DFT results

Task: estimate the LDA (VWN) result for Ti$_{3}$S$_{4}$Te$_{2}$ in #164.
Answer: calculated energy band gap 0.0 eV

Q: What does SevenNet-l3i5 (machine-learned potential) give for Zn$_{2}$MgAs$_{2}$ in #164?
A: The elastic tensor component C$_{44}$ is 5.50 GPa, the ν$_{H}$ is 0.402, the aggregate compressional wave velocity V$_{P}$ is 3.759 km s⁻¹, the isotropic aggregate V$_{S}$ is 1.522 km s⁻¹ and the elastic-constant Debye temperature T$_{D}$ is 189.4 K.